Compound	Case	Method	Remark	Result
vacancy-compensated Sr-doped Pca2₁ HfO$_{2}$, Sr on 6.25% of cation sites and vacancies on 3.12% of O sites	no applied stress, one SQS realization with cell contents Hf$_{30}$Sr$_{2}$O$_{62}$	DFT (LDA)	-	average clamped static dielectric constant 21.2; clamped static relative permittivity along a (long axis) 19.5; ε$_{22}$^S (static) 22.1; clamped static relative permittivity along the polar axis c 22.1
polar orthorhombic (Pca21) ZrO2 with Ba on 6.25% of the cation sites and compensating vacancies on 3.12% of the O sites	(111) film at -2% biaxial strain, one quasi-random Zr30Ba2O62 cell	r2SCAN+rVV10	not checked against measurements	average clamped static dielectric constant 25.3; static relative permittivity ε$_{r}$ along the film normal at constant strain 28.6; orientationally averaged ε$_{∞}$ 5.00; clamped static relative permittivity along a (long axis) 21.7; ε$_{22}$^S (static) 23.8; clamped static relative permittivity along the polar axis c 30.4